Simulation summary

amorphous Si3N4 with 4.3 NH2 and 4.3 NH per nm², reaction RuCpEt(CO)2 → RuC9H10O2* (in which the surface's Si-N bond parts; RuCpEt(CO)2 = dicarbonyl(cyclopentadienyl)(ethyl)ruthenium), 1.16 nm² cell, gas at 10 Pa
functional: transition-state theory on r2SCAN+rVV10
remark: this method missed its lab check on sticking probabilities; its edge-sharing tetrahedra may be unusually reactive; one patch of a glass that a learned potential made; the product can fall back, so it assumes a further step that takes 1 s; the slab has a lower form
base-10 logarithm of the per-site net rate in s⁻¹ at 150 °C, assuming no competing reactions: -7.7
base-10 logarithm of the per-site net rate in s⁻¹ at 250 °C, assuming no competing reactions: -7.7
base-10 logarithm of the per-site net rate in s⁻¹ at 350 °C, assuming no competing reactions: -8.9
base-10 logarithm of the per-site net rate in s⁻¹ at 450 °C, assuming no competing reactions: -9.8